{"compound": "Lu3AlO6", "space_group": "P2_1/m", "method": "r²SCAN+rVV10", "formation energy [eV/atom]": -3.7}
{"compound": "ZrNiCuZn", "space_group": "F-43m", "method": "DFT-r2SCAN", "formation energy [eV/atom]": -0.3}